{"compound": "the reaction N2H4* → NH2NH* + H* on Ru(0001) precovered with 9.8 NH per nm²", "system": "1.02 nm² cell", "method": "harmonic transition-state theory on r2SCAN+rVV10//rev-vdW-DF2", "remark": "the same calculation in rev-vdW-DF2 missed its lab check on clean surfaces' barriers; the layer rearranges into a higher form than its reference, and a lower one may exist", "log10 of the forward rate constant in s⁻¹ (200 °C)": 2.5, "log10 of the forward rate constant in s⁻¹ (300 °C)": 4.4, "log10 of the forward rate constant in s⁻¹ (400 °C)": 5.8, "log10 of the backward rate constant in s⁻¹ (300 °C, per site at unit coverages)": 7.0, "log10 of the reaction probability per collision from the gas (300 °C, if the layer doesn't block it)": -4.3}
{"compound": "surface reaction Ni(CH3C(O)CHC(CH2)O)_ads → Ni_ads + CH3C(O)CHC(CH2)O_ads on Ni/Si-terminated NiSi(111)", "method": "harmonic transition-state theory on RPBE//rev-vdW-DF2", "log10 of the forward rate constant in s⁻¹ (200 °C)": 4.2, "log10 of the forward rate constant in s⁻¹ (300 °C)": 5.7, "log10 of the forward rate constant in s⁻¹ (400 °C)": 6.7, "log10 of the backward rate constant in s⁻¹ (300 °C, per site at unit coverages)": 4.7}
{"compound": "the reaction cyclo[CCCH(O)CHCHCH]* → CHCHCHCCCHO* on Rh(211)", "method": "harmonic transition-state theory on optB88-vdW//rev-vdW-DF2", "remark": "the same calculation in rev-vdW-DF2 missed its lab check on barriers", "log10 of the forward rate constant in s⁻¹ (200 °C)": 5.3, "log10 of the forward rate constant in s⁻¹ (300 °C)": 6.8, "log10 of the forward rate constant in s⁻¹ (400 °C)": 7.8, "log10 of the backward rate constant in s⁻¹ (300 °C)": 3.6}
{"compound": "SiCl2I* -> SiClI* + Cl* on IrSi(011) with Si termination, in the b < a < c setting", "method": "harmonic transition-state theory on RPBE//rev-vdW-DF2", "log10 of the forward rate constant in s⁻¹ (200 °C)": 11.3, "log10 of the forward rate constant in s⁻¹ (300 °C)": 11.5, "log10 of the forward rate constant in s⁻¹ (400 °C)": 11.7, "log10 of the backward rate constant in s⁻¹ (300 °C, per site at unit coverages)": 4.1}
{"compound": "the reaction MoOCl4* → MoOCl3* + Cl* on Mo(110) precovered with 14.3 Zn per nm²", "system": "1.12 nm² cell", "method": "harmonic transition-state theory on r2SCAN+rVV10//rev-vdW-DF2", "remark": "the same calculation in rev-vdW-DF2 missed its lab check on clean surfaces' barriers; DFT didn't follow the whole path; may be too fast, as any rise to the separated fragments isn't counted", "log10 of the forward rate constant in s⁻¹ (200 °C)": 8.8, "log10 of the forward rate constant in s⁻¹ (300 °C)": 9.5, "log10 of the forward rate constant in s⁻¹ (400 °C)": 10.0, "log10 of the reaction probability per collision from the gas (300 °C)": 0.0}
{"compound": "surface reaction SiF(CH3)2_ads → SiFCH3_ads + CH3_ads over Ir(111)", "method": "harmonic transition-state theory on rev-vdW-DF2", "remark": "this method missed its lab check on barriers", "log10 of the forward rate constant in s⁻¹ (200 °C)": 9.2, "log10 of the forward rate constant in s⁻¹ (300 °C)": 9.7, "log10 of the forward rate constant in s⁻¹ (400 °C)": 10.0, "log10 of the backward rate constant in s⁻¹ (300 °C, per site at unit coverages)": 4.9}
{"compound": "the reaction BHOC(CH3)(CHC(CH3)(O))* → BOC(CH3)(CHC(CH3)(O))* + H* on Co(0001)", "method": "harmonic transition-state theory on RPBE//rev-vdW-DF2", "log10 of the forward rate constant in s⁻¹ (200 °C)": 10.5, "log10 of the forward rate constant in s⁻¹ (300 °C)": 11.1, "log10 of the forward rate constant in s⁻¹ (400 °C)": 11.5, "log10 of the backward rate constant in s⁻¹ (300 °C, per site at unit coverages)": 10.9}
{"compound": "elementary step Ti(NH)F3* + H* → Ti(NH)F2* + HF* on N/Ti-terminated TiN(100)", "method": "harmonic transition-state theory on r2SCAN+rVV10//rev-vdW-DF2", "remark": "the same calculation in rev-vdW-DF2 missed its lab check on barriers; freeing the products takes more than this barrier; only an estimate, as no saddle converged; a reactant or product has no intact minimum", "log10 of the forward rate constant in s⁻¹ (200 °C, per site at unit coverages)": -8.3, "log10 of the forward rate constant in s⁻¹ (300 °C, per site at unit coverages)": -4.5, "log10 of the forward rate constant in s⁻¹ (400 °C, per site at unit coverages)": -1.8}
{"compound": "splitting of surface-bound SiClN(C(CH3)(NCH3))(CH3) into surface-bound SiN(C(CH3)(NCH3))(CH3) and one chlorine adatom on the CsCl-type RuSi(110) face terminated by both ruthenium and silicon", "method": "harmonic transition-state theory on rev-vdW-DF2", "remark": "this method missed its lab check on barriers; the surface itself rearranges", "log10 of the forward rate constant in s⁻¹ (200 °C)": 2.1, "log10 of the forward rate constant in s⁻¹ (300 °C)": 4.0, "log10 of the forward rate constant in s⁻¹ (400 °C)": 5.3}
{"compound": "cleavage of bromine from surface-bound SiBr2Cl, with SiBrCl and Br both staying adsorbed, on Mo3Si(110) terminated by silicon", "method": "harmonic transition-state theory on r2SCAN+rVV10//rev-vdW-DF2", "remark": "the same calculation in rev-vdW-DF2 missed its lab check on barriers", "log10 of the forward rate constant in s⁻¹ (200 °C)": 10.3, "log10 of the forward rate constant in s⁻¹ (300 °C)": 10.7, "log10 of the forward rate constant in s⁻¹ (400 °C)": 11.0, "log10 of the backward rate constant in s⁻¹ (300 °C, per site at unit coverages)": 10.6}
{"compound": "the reaction Ni(CH2CHCH)(Cp)* → Ni(Cp)* + CH2CHCH* on Al/Ni-terminated NiAl(110)", "method": "harmonic transition-state theory on RPBE//rev-vdW-DF2", "log10 of the forward rate constant in s⁻¹ (200 °C)": 11.4, "log10 of the forward rate constant in s⁻¹ (300 °C)": 11.6, "log10 of the forward rate constant in s⁻¹ (400 °C)": 11.7, "log10 of the backward rate constant in s⁻¹ (300 °C, per site at unit coverages)": 9.1}
{"compound": "elementary step SiBrN(CH3)2* + * → SiN(CH3)2* + Br* on tetragonal MoSi2(112) with Si termination", "method": "harmonic transition-state theory on optB88-vdW//rev-vdW-DF2", "remark": "the same calculation in rev-vdW-DF2 missed its lab check on barriers", "log10 of the forward rate constant in s⁻¹ (200 °C)": 9.4, "log10 of the forward rate constant in s⁻¹ (300 °C)": 9.9, "log10 of the forward rate constant in s⁻¹ (400 °C)": 10.3, "log10 of the backward rate constant in s⁻¹ (300 °C, per site at unit coverages)": 8.4}